- α-cristobalite SiO2(101) with 4.9 single silanols per nm², reaction O-Ge(OEt)3* + Sb(SiMe3)3 → O-Ge(OEt)2(Sb(SiMe3)2)* + SiMe3(OEt) (ligand swap with a co-reactant; following O-H* + Ge(OEt)4 → O-Ge(OEt)3* + EtOH; the grafted Ge is bonded to one O of the surface), 1.63 nm² cell: r2SCAN+rVV10 new Ge-Sb bond length in the product 2.59 Å